{"formula": "AlAs₃NSb₃", "sg": "Cm, #8", "xc": "optB88-vdW", "remark": "doubtful: it includes the strain energy of another functional's geometry", "formation energy [eV/atom]": 0.10}
{"formula": "TiSnS2Se2", "sg": "Imm2", "xc": "DFT (PBEsol)", "density of states within about 0.4 eV of the Fermi level [states/eV per atom]": 0.293, "shear modulus (Hill average) [GPa]": 19.63, "Young's modulus (Hill average) [GPa]": 49.90, "Poisson's ratio (Hill average)": 0.271, "longitudinal speed of sound in a polycrystal [km/s]": 3.647, "transverse speed of sound in a polycrystal [km/s]": 2.043}
{"formula": "Cu₂Ge₃S₂Se₃", "sg": "R3m, #160", "case": "under 0.5 GPa pressure", "xc": "PET-OMat-S (machine-learned potential)", "volume [Å³/atom]": 18.8}
{"formula": "silver tin antimonide (Ag₄SnSb)", "sg": "P4/mmm, #123", "xc": "HISS+SOC", "density of states within about 0.2 eV of the Fermi level [states/eV per atom]": 0.271}